Simulation summary

Calculations on the (Mn(Ga) + B(Ga)) complex in wurtzite gallium nitride (space group P63mc) (charge -1, spin 5/2, about C1 symmetry, nucleus: Ga with 4 N at 1.90 to 1.97 Å, 3.2 Å from the atom with the most spin) with PBEsol on HSE06 geometries yield a nuclear quadrupole coupling constant (NQCC) of gallium-69 of -11.6 MHz and a N↑ − N↓ in the atom's Voronoi cell of 0.015 electrons.

Calculations on Hf on Ga's site next to interstitial O in β-Ga2O3 (space group C2/m) (charge 0, spin 1/2, on the Ga site with 6 O at a mean 2.00 Å, about C1 symmetry, nucleus: Ga with 5 O at 1.86 to 2.00 Å, 2.0 Å from the atom with the most spin) with PBEsol on HSE06 geometries (remark: this charge is never the stable one) yield a nuclear quadrupole coupling constant (NQCC) of gallium-69 of 20.6 MHz and a N↑ − N↓ in the atom's Voronoi cell of -0.006 electrons.